According to RPBE, titanium-site tin in a sheet of TiCl₃ (12.5% Sn substitution) has an EA of 5.1 eV.
According to DFT-LDA, a 2D form of In₄TeS₃ (remark: doubtful) has an EA of 3.9 eV.
At the PBE+D3(BJ) level, a 2D form of 4H-CdI₂ (#186) (N = 2 layers) shows an EA of 3.9 eV.
At the DFT-LDA level, the (110) surface of Mg2SSe (P4/mmm) (5.3 Å film) shows an EA of 3.1 eV.